rhombohedral V16Cd8C11 [R-3m, no. 166] by DFT-r2SCAN => formation energy -0.45 eV per atom
orthorhombic W4Al3B4 [Immm, no. 71] by DFT-r2SCAN => formation energy -0.32 eV per atom